DFT results

Calculations on RbFeO(SO4) (Pna21) with r2SCAN yield a crystallographic density Dx of 3.64 g cm⁻³, a formation energy ΔEcp relative to the most competing phases of 50 meV per atom and an energy of cohesion of 4.57 eV atom⁻¹.
Calculations on cubic zinc manganese sulfide (ZnMn₂S₄) (No. 227) with r2SCAN yield a crystallographic density Dx of 3.90 g cm⁻³, a formation energy ΔEcp relative to the most competing phases of 39 meV per atom, an energy of cohesion of 3.72 eV atom⁻¹ and a total density of states (TDOS) at EF of 0.43 per eV per atom.
Calculations on RbTaS3 (P63mc) with r2SCAN yield a crystallographic density Dx of 4.49 g cm⁻³, a formation energy ΔEcp relative to the most competing phases of 23 meV per atom and an energy of cohesion of 4.83 eV atom⁻¹.
With r2SCAN+rVV10, we obtain for monoclinic ScAl(OH)₆ (No. 4) a crystallographic density Dx of 2.73 g cm⁻³, a formation energy ΔEcp relative to the most competing phases of 17 meV per atom and an energy of cohesion of 4.79 eV atom⁻¹.
Calculations on cubic calcium magnesium nickel hydride (CaMgNiH₄) (No. 198) with r2SCAN+rVV10 yield a crystallographic density Dx of 2.85 g cm⁻³, a formation energy ΔEcp relative to the most competing phases of -22 meV per atom and an energy of cohesion of 3.09 eV atom⁻¹.
Calculations on K2BaPt2 (Ibam) with PBE yield a crystallographic density Dx of 5.08 g cm⁻³, a formation energy ΔEcp relative to the most competing phases of 302 meV per atom and an energy of cohesion of 3.10 eV atom⁻¹.
With PBE, we obtain for rhombohedral Sr₂Mg₂Pd₆Pt₃Al₆ (No. 166) a crystallographic density Dx of 7.96 g cm⁻³, a formation energy ΔEcp relative to the most competing phases of 51 meV per atom, an energy of cohesion of 4.29 eV atom⁻¹ and a total density of states (TDOS) at EF of 0.44 per eV per atom.
Calculations on rhombohedral scandium chromium fluoride (ScCrF₆) (No. 148) with r2SCAN yield a crystallographic density Dx of 3.26 g cm⁻³, a formation energy ΔEcp relative to the most competing phases of -3 meV per atom and an energy of cohesion of 5.28 eV atom⁻¹.
Calculations on tetragonal hafnium manganese phosphide (HfMn₄P₂) (No. 136) with r2SCAN yield a crystallographic density Dx of 8.48 g cm⁻³, a formation energy ΔEcp relative to the most competing phases of 50 meV per atom, an energy of cohesion of 4.36 eV atom⁻¹ and a total density of states (TDOS) at EF of 0.73 per eV per atom.
Calculations on triclinic lithium iron sulfide (Li₂Fe₅S₈) (No. 1) with r2SCAN yield a crystallographic density Dx of 2.98 g cm⁻³, a formation energy ΔEcp relative to the most competing phases of 17 meV per atom and an energy of cohesion of 4.07 eV atom⁻¹.
Calculations on trigonal lithium tin arsenide (Li₈SnAs) (No. 164) with PBE yield a crystallographic density Dx of 2.39 g cm⁻³, an energy of cohesion of 2.35 eV atom⁻¹ and a total density of states (TDOS) at EF of 0.17 per eV per atom.
With r2SCAN+rVV10, we obtain for Dy3MgC (Pm-3m) a crystallographic density Dx of 7.14 g cm⁻³ and a total density of states (TDOS) at EF of 0.39 per eV per atom.
With PBE, we obtain for tetragonal dysprosium iridium boride (DyIr₄B₄) (No. 86) a crystallographic density Dx of 13.97 g cm⁻³, a formation energy ΔEcp relative to the most competing phases of -48 meV per atom and a total density of states (TDOS) at EF of 0.27 per eV per atom.
With PBE, we obtain for Ta3Ru5B2 (P4/mbm) a crystallographic density Dx of 13.23 g cm⁻³, a formation energy ΔEcp relative to the most competing phases of -73 meV per atom, an energy of cohesion of 7.59 eV atom⁻¹ and a total density of states (TDOS) at EF of 0.14 per eV per atom.
With r2SCAN, we obtain for MoFe2B4 (Immm) a crystallographic density Dx of 7.11 g cm⁻³, a formation energy ΔEcp relative to the most competing phases of 30 meV per atom, an energy of cohesion of 5.99 eV atom⁻¹ and a total density of states (TDOS) at EF of 0.31 per eV per atom.
With r2SCAN, we obtain for hexagonal intermetallic Zr₈Fe₂Al₉ (No. 187) a crystallographic density Dx of 5.26 g cm⁻³, a formation energy ΔEcp relative to the most competing phases of 14 meV per atom, an energy of cohesion of 5.08 eV atom⁻¹ and a total density of states (TDOS) at EF of 0.55 per eV per atom.